Calculated properties

Task: estimate the PBE result for orthorhombic ZrSi₃O₈ in No. 42 ([001] axis strained by -3%, remaining dimensions unchanged) (remark: doubtful).
Answer: hole conductivity effective mass (directional harmonic mean) 2.056 mₑ and total energy per atom referenced to zero strain 7.695 meV/atom

Task: estimate the r2SCAN result for rhombohedral In₂Ga₃N₅ in No. 160.
Answer: volume 13.1 Å³/atom

Q: What does r2SCAN give for orthorhombic Cd₂SSe in No. 24?
A: The a-axis lattice constant is 6.011 Å, the length of lattice vector b is 6.011 Å, the length of lattice vector c is 24.02 Å, the calculated density is 5.141 g/cm^3, the mean nearest-neighbour distance is 2.576 Å and the minimum distance from S to its nearest neighbors is 2.551 Å.

Task: estimate the r2SCAN result for orthorhombic AlNbO₄ (aluminum orthoniobate) in No. 65.
Answer: calculated E_gap 1.63 eV

Task: estimate the CHGNet 0.3.0 (machine-learned potential) result for orthorhombic VRuO₄ in No. 65 ([001] axis strained by +2.4%, remaining dimensions unchanged) (remark: doubtful: it relaxed to a cell whose proportions differ from the given one's by over 8%).
Answer: total energy per atom referenced to zero strain 5.899 meV/atom and uniaxial tensile stress (negative in compression) 7.207 GPa

Q: What does MACE-MPA-0 (machine-learned potential) give for monoclinic GeS₂O₆ in No. 14?
A: The G_H is 24.99 GPa, the E_VRH is 63.25 GPa, the Poisson's ratio (Voigt–Reuss–Hill average) is 0.265, the polycrystalline longitudinal sound velocity is 5.073 km/s, the speed of sound (shear waves, polycrystal) is 2.866 km/s and the elastic-constant Debye temperature T_D is 392.7 K.

Task: estimate the WC result for a free-standing 2D crystal of ZrPtS₂Se₂ (constrained to the ZrSnS₂Se₂ lattice).
Answer: calculated E_gap 0.64 eV

Q: What does r2SCAN give for hexagonal CdSc₂SnO₆ in No. 187 (constrained to the CdIn₂SnO₆ lattice)?
A: The mean nearest-neighbour distance is 2.065 Å and the Sc-site bond length averaged over the 6 nearest neighbours is 2.271 Å.

Q: What does PBEsol give for tetragonal PdPb₂ in No. 140 (P = 2 GPa)?
A: The DOS within ~0.2 eV of E_F is 0.478 states/eV per atom and the melting point is 871.0 K.
In experiments on PdPb2 (I4/mcm) at ambient pressure, the melting point is 454 °C.

Q: What does PBEsol give for monoclinic PdNi₃Ge₂Si₂ in No. 6?
A: The volume is 13.2 Å³/atom.

Q: What does PET-OMat-S (machine-learned potential) give for tetragonal RuMoGeSi₃ in No. 99?
A: The frequency of the lowest Γ-point optical mode (negative values denote imaginary frequencies) is 116.6 cm^-1.

Q: What does HSE06 give for Cu2HgSiS4 in I-4 (on the lattice of Cu2HgSiSe4) (remark: doubtful: the step to a band edge, which was taken from another method's bands, may not hold here)?
A: The calculated E_gap is 1.33 eV.